At the DFT-LDA level, a sheet of Sn4GeSe10 (space group C2/m) (1 layer) shows an electron affinity of 5.56 eV.
At the DFT (PBEsol) level, the (100) surface of Li2AcBS4 (space group I-42m) (15.8 Å film) shows an electron affinity of 4.21 eV.
According to HSE06 hybrid DFT, the (100) facet of orthorhombic Cu2GeSSe2 (space group Cmc21, no. 36) (thickness t = 17.3 Å) has an electron affinity of 4.11 eV.
According to DFT (PBEsol), a (001) thin film of Sr2Sn (approx. thickness 10 Å, Ca instead of the outermost Sr) has an electron affinity of 2.57 eV.
According to HSE06+D3, a 2D form of monoclinic Hf3S2Se2Te2 (space group C2, no. 5) (number of layers: 2) has an electron affinity of 4.84 eV.
At the r2SCAN meta-GGA level, the (110) facet of zircon-type praseodymium chromate(V) (thickness t = 5.1 Å) shows an electron affinity of 4.68 eV.
At the DFT (PBEsol) level, the (100) surface of GaAlBAs3 (space group Imm2) (7.5 Å film) shows an electron affinity of 4.48 eV.
According to PBEsol+SOC, a (111) film of Rb2ZrBr6 (about 12 Å thick (on the ordered crystal's own axes), with Cs for the outermost Rb) has an electron affinity of 3.41 eV.
At the DFT-LDA level, the (100) facet of orthorhombic Ag2SiSe3 (space group Cmc21, no. 36) (thickness t = 12.0 Å) shows an electron affinity of 4.56 eV.
At the DFT (PBEsol) level, the (010) surface of KCNS (space group Pbcm) (13.1 Å film) shows an electron affinity of 1.89 eV.
According to HISS, the (11-20) facet of rhombohedral Ba4N2HBr (space group R-3m, no. 166) (thickness t = 8.0 Å) has an electron affinity of 1.00 eV.
At the r²SCAN+D3(BJ) level, a neutral tellurium monovacancy (site 2 of 3) in a sheet of Sb6STe8 (simulation box of 30 atoms) (remark: doubtful) shows an electron affinity of 4.37 eV.